First-principles data

## tetragonal Ta4NbRu (P4/mmm)
r²SCAN results
real dielectric function ε1(633 nm): -5.4
imaginary part of the dielectric constant at a wavelength of 633 nm: 26

## tetragonal Sr2RhPd4Sb3 (P-4m2)
r²SCAN results
real dielectric function ε1(633 nm): -7.3
imaginary part of the dielectric constant at a wavelength of 633 nm: 11

## cubic WMoCr4 (F-43m)
r²SCAN results
real dielectric function ε1(633 nm): 9.3
imaginary part of the dielectric constant at a wavelength of 633 nm: 42

## tetragonal EuAu2Si2 (I4/mmm)
r²SCAN results
real dielectric function ε1(633 nm): 2.6
imaginary part of the dielectric constant at a wavelength of 633 nm: 13